When a neutral Pt-on-Mn antisite defect (Pt_Mn) in MnPt2Cu5 (space group Pbam) (supercell of 32 atoms) is calculated with r²SCAN+rVV10, the near-Fermi-level density of states (DOS, window half-width ≈ 0.4 eV) is 0.357 states/eV per atom, the spin polarization near EF is -0.80 %, the net spin magnetic moment per cell is 4.446 μ_B and the maximum local spin moment is 4.092 μ_B.
We ran HSEsol on a neutral Cu interstitial in La2Ir4CuGa3 (space group P-4m2) (30-atom cell) and found that its near-Fermi-level density of states (DOS, window half-width ≈ 0.4 eV) is 0.308 states/eV per atom.
When substitutional Ru on the Si site (Ru_Si) in Co3Si (space group P63/mmc) (sublattice concentration 1/6) is calculated with DFT (r2SCAN), the near-Fermi-level density of states (DOS, window half-width ≈ 0.4 eV) is 1.165 states/eV per atom.
When Hg substituting for Tl in Y3Tl (space group R-3m) (under +0.75% of biaxial strain in the (111) plane, 1 in 9) is calculated with DFT-LDA, the near-Fermi-level density of states (DOS, window half-width ≈ 0.4 eV) is 1.229 states/eV per atom.
When substitutional Cd on the Au site (Cd_Au) in CaPdAu (space group C2/m) (sublattice concentration 1/12) is calculated with HSE12s, the near-Fermi-level density of states (DOS, window half-width ≈ 0.4 eV) is 0.287 states/eV per atom.
When Sn substituting for Ga in Sc2AgGa (space group P4/mmm) (1 in 8) is calculated with HISS, the near-Fermi-level density of states (DOS, window half-width ≈ 0.4 eV) is 0.436 states/eV per atom.
We ran r²SCAN+rVV10 on a neutral Pt-on-Se antisite defect (Pt_Se) in PtSeTe (space group P3m1) (supercell of 27 atoms) and found that its near-Fermi-level density of states (DOS, window half-width ≈ 0.4 eV) is 0.264 states/eV per atom.
When a neutral Zr-site vacancy (V_Zr) in Zr2AuAg (space group P4/mmm) (supercell of 32 atoms) is calculated with MS1, the near-Fermi-level density of states (DOS, window half-width ≈ 0.4 eV) is 1.003 states/eV per atom.